{"compound": "AlSb", "space_group": "P6_3mc, #186", "method": "derived from AMSET without the carriers' screening of phonons (r²SCAN's bands fitted to HSE06's, with spin-orbit coupling), and from the phonons' Boltzmann equation (r²SCAN)", "maximum n-type thermoelectric figure of merit at 900 K (κ_L scaled from 300 K)": 0.66}
{"compound": "LiMoO2", "space_group": "F-43m, #216", "method": "derived from AMSET without the carriers' screening of phonons (r²SCAN's bands fitted to HSE06's, with spin-orbit coupling), and from the phonons' Boltzmann equation (r²SCAN)", "maximum n-type thermoelectric figure of merit at 900 K (κ_L scaled from 300 K)": 0.13}
{"compound": "Ag3TaSe4", "space_group": "P-43m, #215", "system": "temperature: 300", "method": "derived from AMSET without the carriers' screening of phonons (r²SCAN's bands fitted to HSE06's, with spin-orbit coupling), and from the phonons' Boltzmann equation (r²SCAN+rVV10)", "maximum n-type thermoelectric figure of merit at 900 K (κ_L scaled from 300 K)": 1.73}